Computed values

* Sc-doped, O-deficient anatase TiO2 (2 Sc_Ti + 1 V_O in 24 f.u.), lowest-energy configuration found, zero stress, space group Pmm2, ideal anatase axes a ≤ b: r2SCAN+rVV10 (remark: not checked against measurements; includes local shifts around the defects) mean polar displacement of Ti along a 0.000 Å, mean polar displacement of Ti along b 0.000 Å, mean polar displacement of Ti along c 0.007 Å, ionic polarization from formal charges 1.0 μC/cm²
* the Al-rich antiphase boundary on (1 1 1) with displacement vector 1/2[1 0 0] in fluorite AuAl2: PBEsol+SOC + Landauer transport (remark: the same calculation in r2SCAN missed its lab check on pure metals' clean boundaries) specific resistance 0.833 fΩ m², mean electron reflection probability 37.0 %, Landauer conductance per area 0.4436 ×10¹⁵ S/m²